Calculations on the Hf-V compound Hf₇V (space group P6̄m2) with PET-OMat-S (machine-learned potential) (remark: without LO-TO splitting) yield a top zone-centre optical mode of 221 cm⁻¹.
Calculations on TaNb₅C₃N₃ (space group Cm) with SevenNet-0 (machine-learned potential) (remark: without LO-TO splitting) yield a top zone-centre optical mode of 593 cm⁻¹.
Calculations on MnCoPt3Pd3 (space group P-4m2) with PET-OMat-S (machine-learned potential) (remark: without LO-TO splitting) yield a top zone-centre optical mode of 206 cm⁻¹.
Calculations on CaGeCS (space group Pmm2) with PBEsol (remark: without LO-TO splitting) yield a top zone-centre optical mode of 667 cm⁻¹.